Simulation summary

crystal  space group  system  method  remark  lowest principal value of the elastic dipole (positive if it expands the crystal) (charge +2, Fermi level at the valence band top) [eV]  middle principal value of the elastic dipole (positive if it expands the crystal) (charge +2, Fermi level at the valence band top) [eV]  highest principal value of the elastic dipole (positive if it expands the crystal) (charge +2, Fermi level at the valence band top) [eV]
bixbyite In2O3  Ia-3  Mo on In's site, in its lowest form at each charge  DD-r2SCAN  the supercell may bias an open shell's anisotropy; not checked against measurements  -3.9  -3.2  -0.8